SrPtCuGa2 (P4/nmm), +1.5% biaxial strain in the (001) plane; r2SCAN+D3(BJ)-ATM (remark: doubtful); DOS within ~0.2 eV of EF: 0.449 states/eV per atom
Ni7SnAl4 (P-3m1); DFT-r2SCAN (remark: without LO-TO splitting); highest-frequency Γ mode without LO–TO splitting: 393 cm^-1
AsGaO3 (P4mm); DD-RSH-CAM; theoretical VBM–CBM gap: 2.2 eV
PtZrSnSe6 (P-31c); B3PW91 (remark: doubtful: it includes the strain energy of another functional's geometry); energy relative to the P312 ordering: 2.488 meV per atom
Cs2PtBi2 (Cmcm), on the lattice of Cs2PtSb2; DFT-PBEsol; GH: 7.92 GPa; Hill Young's modulus EH: 20.77 GPa; Hill-averaged Poisson ratio: 0.312; longitudinal sound speed in the polycrystalline material: 1.943 km/s; transverse elastic wave velocity in the polycrystal: 1.015 km/s
half-Heusler SnPtMg; DFT-PBEsol; DOS within ~0.2 eV of EF: 0.428 states/eV per atom; ⟨vF⟩: 9.594 10⁵ m/s; GH: 34.33 GPa; Hill Young's modulus EH: 92.49 GPa; single-crystal elastic constant C11: 144.6 GPa; single-crystal elastic constant C12: 79.02 GPa
SnO (stannous oxide) (Pmn21), (100) plane strained biaxially by -1.5%, remaining dimensions unchanged; TASK; electron band mass: 0.36 mₑ
GeSnSeTe (P63mc); vdW-DF; theoretical Eg^dir: 0.829 eV